{"formula": "4H-SiC", "sg": "P63mc", "case": "Al on Si's site next to Mg on Si's site", "xc": "HSE06", "remark": "at or just beyond a band edge in HSE06", "trap level Et − Ev (0/+1) [eV]": -0.09, "trap depth Ec − Et (0/+1) [eV]": 3.23}
{"formula": "Hg2PBrCl", "sg": "C2/m", "case": "F on Cl's site", "xc": "r2SCAN+rVV10 with HSE06 band edges", "trap level Et − Ev (−2/0) [eV]": 1.98, "trap depth Ec − Et (−2/0) [eV]": 0.15}
{"formula": "Ag1 Ga1 Se1 Te1", "sg": "Cc", "case": "Te vacancy", "xc": "HSE06", "trap level Et − Ev (0/+2) [eV]": 0.45, "trap depth Ec − Et (0/+2) [eV]": 0.84, "trap level Et − Ev (−1/0) [eV]": 0.92, "trap depth Ec − Et (−1/0) [eV]": 0.37, "trap level Et − Ev (−2/−1) [eV]": 1.17, "trap depth Ec − Et (−2/−1) [eV]": 0.13}
{"formula": "beta-gallium(II) sulfide", "sg": "P6₃/mmc", "case": "P at the S position", "xc": "DD-RSH-CAM", "remark": "further charges may be stable", "trap level Et − Ev (−1/0) [eV]": 0.85, "trap depth Ec − Et (−1/0) [eV]": 1.84}
{"formula": "CuPt-ordered InAs₀.₅P₀.₅", "sg": "R3m", "case": "Mg at the In position, Wyckoff position 3a (0, 0, 0.5)", "xc": "DD-RSH-CAM", "trap level Et − Ev (−1/0) [eV]": 0.02, "trap depth Ec − Et (−1/0) [eV]": 0.84}
{"formula": "beta-silicon nitride", "case": "Mg at the Si position adjacent to Al at the Si position", "xc": "r2SCAN", "trap level Et − Ev (−2/−1) [eV]": 0.66, "trap level Et − Ev (−3/−2) [eV]": 1.99}
{"formula": "BaPdTeO6", "sg": "P312", "case": "O vacancy", "xc": "DD-RSH-CAM", "trap level Et − Ev (+1/+2) [eV]": 1.29, "trap depth Ec − Et (+1/+2) [eV]": 3.64, "trap level Et − Ev (−2/−1) [eV]": 4.14, "trap depth Ec − Et (−2/−1) [eV]": 0.79}
{"formula": "Be2SnGeAs4", "sg": "I-4", "case": "Al on Sn's site", "xc": "r2SCAN with HSE06 band edges", "trap level Et − Ev (−1/0) [eV]": 0.03, "trap depth Ec − Et (−1/0) [eV]": 1.28}
{"formula": "ferroelectric orthorhombic hafnia", "case": "Mg at the Hf position adjacent to La at the Hf position", "xc": "PBE0", "trap level Et − Ev (−1/0) [eV]": 1.33, "trap level Et − Ev (−3/−1) [eV]": 2.14}
{"formula": "Si2N2O", "sg": "Cmc21", "case": "O on N's site next to O on N's site", "xc": "PBE0", "remark": "the host may rearrange around O_N–O_N(0)", "trap level Et − Ev (0/+2) [eV]": 3.52}
{"formula": "Cd3SiO5", "sg": "P4/nmm", "case": "N on O's site, site 8i at 0.25 0.56 0.3", "xc": "r2SCAN with HSE06 band edges", "trap level Et − Ev (−1/0) [eV]": 1.57, "trap depth Ec − Et (−1/0) [eV]": 0.95}
{"formula": "potassium tetrathionate (KS₂O₃)", "sg": "Cc", "case": "S vacancy, Wyckoff position 4a (0.38, 0.14, 0.84)", "xc": "DD-RSH-CAM", "remark": "further charges may be stable", "trap level Et − Ev (−1/0) [eV]": 5.48, "trap depth Ec − Et (−1/0) [eV]": 1.94, "trap level Et − Ev (−2/−1) [eV]": 5.48, "trap depth Ec − Et (−2/−1) [eV]": 1.93}